Computed values

crystal  system  functional  remark  result
vacant O site with H and F introduced, near the interface of amorphous SiO<sub>2</sub> on amorphous InGaZnO<sub>4</sub>  1.2 Å into the amorphous InGaZnO4 from interface 2  HISS  one site in one model; one charge is only metastable; the glass itself may hold the carrier; the same calculation in HSE06 missed its lab check  (+2/+1) charge transition level above the a-InGaZnO<sub>4</sub> VBM 4.27 eV
C substituting for O, with F added, near the a-Al<sub>2</sub>O<sub>3</sub>/a-InGaZnO<sub>4</sub> interface  1.2 Å into the amorphous InGaZnO4 from interface 1  TASK  one site in one model; one charge is only metastable; the glass itself may hold the carrier; a nearby site is lower; a lower state of another sort isn't counted; includes a wider rearrangement of the stack; the same calculation in HSE06 missed its lab check  (+4/+3) charge transition level above the a-InGaZnO<sub>4</sub> VBM -0.06 eV